Computed values

Calculations on V2Pd3 in I4/mmm ([110] axis strained uniaxially by +3%) with revTPSS yield a density of states within about 0.2 eV of the Fermi level of 1.020 states/eV per atom.